monoclinic MgCuInTe3 [Cm, monoclinic]
functional: PBEsol
bulk modulus: 45 GPa

Nb4MoWC2N4 [Cm]
functional: PBEsol
bulk modulus: 345 GPa